formula & case & theory & remark & result \\
\hline
(10-10) surface of AlN with one NH$_2$ group on each outermost aluminum atom and one hydrogen atom on each outermost nitrogen atom & reaction N-AlMe(OiPr)* + N → N-AlMe(OCMe2)* + NH (hydrogen abstraction by a radical; following N-H* + AlMe2(OiPr) → N-AlMe(OiPr)* + CH4; the grafted Al is bonded to one N and one NH2 of the surface), 0.93 nm² cell & r2SCAN+rVV10 & - & highest occupied level of the slab relative to the vacuum level before the reaction -5.24 eV; slab LUMO energy relative to vacuum before the reaction step -1.06 eV; Δμ$_⊥$ per cell (TS minus unreacted surface, positive toward vacuum) -0.19 e Å \\
aqueous cleavage of the Si-F bond of Si(OSiH3)3-F (a cluster model of fluorinated SiO2) by OH⁻ & 3 further explicit waters, etchant at 1 mol/L, associative path & LC-ωPBE-D3(BJ)/SMD//B3LYP-D4 & this method missed its lab check; no saddle was found, so a constrained structure stands in for it & relative Gibbs energy of TS1 (Si-O formation, 25 °C, separated reactants taken as zero) 46.9 kJ/mol \\
reaction Co(PF3)* → Co* + PF3* on Co/Si-terminated CoSi(100) precovered with 15.4 Si per nm² & 1.17 nm² cell & RPBE//rev-vdW-DF2 & the barrier may be too high, as the path starts above the reactants' lowest state; the surface itself rearranges & change in apparent activation energy relative to the clean surface, both measured from the gas phase -0.33 eV \\
(0001) face of ruthenium with 25% of its hcp hollows filled by oxygen in a 2×2 superstructure & Hf atom (bonded to 4 I, and to O and 2 Ru of the surface) of intact adsorbed HfI4, coverage 0.99 per nm² & r2SCAN ΔSCF on r2SCAN+rVV10 geometries & its lab check passed, but had no case like this; partly dissociated, with a bond stretched by over 18%; its calibration, in a metal, may not carry over; a bond of the surface opens; less sure for a transition metal in a compound & hafnium 4f7/2 electron binding energy below the Fermi level after calibration against a single experimental peak 15.59 eV \\
clean SnO$_2$(110) (rutile) & reaction Sn* + 4 Hhfac(g) → Sn vacancy holding 4 H + Sn(hfac)4(g) at a top Sn atom (originally bonded to 5 O), 1.29 nm² cell & r2SCAN+rVV10 & this method missed its lab check on which materials etch; sensitive to the slab's thickness & net reaction energy per atom removed -2.07 eV \\
H-covered Si(001)-2×1, with its top layer of Ge & reaction H* + H* → H2(g) (recombinative desorption) at neighbouring atoms of two dimers in one row (Ge-H and Ge-H), 2.36 nm² cell & rev-vdW-DF2//r2SCAN+rVV10 & r2SCAN+rVV10 missed its lab check on barriers & E$_a$ 1.36 eV; energetic span δE, max(E$_j$ − E$_i$) with state j after state i, desorption included 1.53 eV \\
isolated neutral F–Br atom pair & lowest electronic state found, head-on collision, by centre-of-mass energy & scalar-relativistic LDA & not checked against measurements & distance of closest approach r$_0$ at E = 1000 eV 0.4288 Å; distance of closest approach r$_0$ at E = 3000 eV 0.2802 Å \\
gas-phase dissociative ionization e⁻ + MoO2Cl(OEt) → MoO2Cl + OEt⁺ (rearranged) + 2 e⁻ & - & PBE0-D3(BJ)//ωB97X-D3(BJ) & not checked against measurements & thermochemical reaction threshold ΔE(0 K) 10.47 eV \\
low-cristobalite SiO$_2$(101) surface with 4.9 F per 100 Å² & etch step (*O)3SiF + FNO(g) → (*O)2SiF2 + *ONO (FNO breaking the Si-O back bond), 1.63 nm² cell & transition-state theory on r2SCAN+rVV10 & this method missed its lab check on barriers; a lower path may exist & log10(r/s⁻¹) for barrier crossing per vacant site from the gas at 1 Torr and 25 °C -4.5; log10(r/s⁻¹) for barrier crossing per vacant site from the gas at 1 Torr and 250 °C -2.0; log10(r/s⁻¹) for barrier crossing per vacant site from the gas at 1 Torr and 600 °C -0.5; common logarithm of the rate coefficient in s⁻¹ for crossing the barrier from the adsorbed state at 25 °C 1.0; common logarithm of the rate coefficient in s⁻¹ for crossing the barrier from the adsorbed state at 250 °C 5.3; common logarithm of the rate coefficient in s⁻¹ for crossing the barrier from the adsorbed state at 600 °C 7.5 \\
adsorbate-free Ir(111) & reaction NMe2* → MeN=CH2* + H* (ligand's decomposition on a metal; following HNMe2 → NMe2* + H), 1.02 nm² cell & r2SCAN+rVV10 & - & ΔE$_{ZPE}$ of activation -0.10 eV; zero-point energy correction to the reaction energy -0.12 eV \\
monoclinic Hf$_{0.5}$Zr$_{0.5}$O$_2$, space group P21/c, with Ge substituted on 6.25% of the cation sublattice & clamped to the polar phase's (001) plane at -3% biaxial strain, in its own lowest orientation, one quasi-random Hf15Zr15Ge2O64 cell & DFT (r2SCAN) & not checked against measurements & min(a$_{pc}$, b$_{pc}$, c$_{pc}$) 4.878 Å; intermediate axis length of the pseudocubic unit cell 5.143 Å; longest pseudocubic axis 5.416 Å \\
In-Ga-Zn oxide (amorphous, 2:2:1 metal atomic ratio) & Ga atom (bonded to 4 O; 3.61 Å from the defect) at interstitial H (charge +1; as a hydroxyl; nearest metals In at 2.6 Å, Ga at 2.6 Å, In at 2.7 Å, Ga at 2.7 Å and Ga at 3.0 Å) & DFT (r2SCAN) & such values missed their lab check; a learned potential made the glass & C_Q(⁷¹Ga) 9.0 MHz; asymmetry parameter η of the electric field gradient tensor 0.62 \\